First-principles data

r²SCAN+rVV10 gives a-SiZrOxNy (Si:Zr = 91:9, O:N = 50:50) (remark: a learned potential made the glass; this method failed its lab check; its conductivities tend to be low) a κAF at 300 K of 1.01 W/mK and a thermal diffusivity at 300 K of 0.522 mm²/s.